DFT results

r2SCAN predicts that TaH3As2O9 [Cc] has a density of 4.65 g/cm³, an energy above competing phases of 21 meV/atom and a cohesive energy of 4.70 eV/atom.
When GaN (wurtzite, P63mc) is measured, the band gap is 3.44 eV (300 K). HSE06 gives rock-salt GaN [Fm-3m] a calculated band gap of 1.95 eV.
a calculation of effective masses (r2SCAN on HSE06's structure, without spin-orbit coupling) predicts that cubic HgAl2O4 [Fd-3m] has a mean hole mass in r2SCAN of 1.16 mₑ, a density-of-states mass of the electrons of 0.26 mₑ, an electron mass in the lightest direction of 0.27 mₑ, an electron mass in the heaviest direction of 0.27 mₑ, an electrons' distance to the next band at their edge of 3.04 eV and a density-of-states mass of the holes of 5.35 mₑ.
r2SCAN predicts that r-BN has a magnetic moment of 0.00 μB/atom.
DD-r2SCANH with spin-orbit coupling gives tetragonal KHgI [P4/nmm] a calculated band gap of 5.63 eV.
r2SCAN predicts that trigonal Ba2CaF6 [P-3m1] has a volume of 17.7 Å³/atom.
r2SCAN gives triclinic GeSi2Se6 [P1] a calculated band gap of 2.20 eV.
PBE predicts that tetragonal TcSn2 [I4/mcm] has a formation energy of -0.01 eV/atom.